{"formula": "bare GaSb(110)", "case": "etch step *SbH2 + *SbH → *Sb + SbH3(g) (SbH3 forming from SbH2 and a neighbouring SbH; once the site has reacted with 3 HBr), 1.58 nm² cell", "xc": "rev-vdW-DF2//r²SCAN+rVV10", "remark": "not checked against measurements; other bonds change too; the initial surface may have a lower form", "reaction energy (to the separated products) [eV]": 1.41, "reaction energy (to the separated products, at the best site found) [eV]": 0.60, "reaction energy (to the adsorbed products, before desorption) [eV]": 0.90}
{"formula": "copper–ligand dissociation step Cu(CH3C(CH2)CH3)* → Cu* + CH3C(CH2)CH3* on the Al/Cu-terminated θ-CuAl2(101) slab", "xc": "rev-vdW-DF2", "remark": "this method puts whole depositions too far uphill", "reaction energy (each species adsorbed separately) [eV]": 0.17}
{"formula": "F/Si(110) at a coverage of one F on every top-layer Si atom", "case": "etch step (*Si)SiF3 + F2(g) → *SiF + SiF4(g) (F2 breaking the last Si-Si back bond; once the site has reacted with 2 F2), 1.25 nm² slab model", "xc": "RPBE//r²SCAN+rVV10", "remark": "not checked against measurements; may include the relief of strain in an etched pit", "reaction energy (from the separated reactants to the separated products) [eV]": -9.61}
{"formula": "RhCl(PF3)2(a) → RhCl(PF3)(a) + PF3(a) on the rhodium (211) surface", "xc": "r²SCAN+rVV10//rev-vdW-DF2", "remark": "this method puts whole depositions too far uphill; a bond is so stretched that an adsorbate may be little more than its pieces; the slab's lower magnetic state isn't used", "reaction energy (each species adsorbed separately) [eV]": -0.50}
{"formula": "CH2CNH* → CHCNH* + H* on Pt(111)", "xc": "RPBE//rev-vdW-DF2", "remark": "not checked against measurements", "reaction energy (each species adsorbed separately) [eV]": -0.11}
{"formula": "reaction C6H6* → cyclo[CCHCHCHCHCH]* + H* on Si/Ti-terminated C54-TiSi2(131) (axes a < b < c)", "xc": "optB88-vdW//rev-vdW-DF2", "remark": "not checked against measurements", "reaction energy (each species adsorbed separately) [eV]": 0.15}
{"formula": "N2H4* → NH2NH* + H* step on an Ru(0001) slab with 1.9 chd per nm² already adsorbed", "case": "1.59 nm² cell, chd: 1,3-cyclohexadiene", "xc": "rev-vdW-DF2", "remark": "not checked against measurements", "reaction energy (each species adsorbed separately) [eV]": -0.85}
{"formula": "MgF2 (110) surface", "case": "ligand transfer F* + AlCl2(CH3) → Cl* + AlFCl(CH3), which hands Cl to a top Mg atom (originally bonded to 5 F), A = 1.58 nm² per surface cell", "xc": "HSE06-D3(BJ)//r²SCAN+rVV10", "remark": "not checked against measurements; the ligand ends on another atom", "reaction energy (from the most strongly bound state found to the separated products) [eV]": 2.50}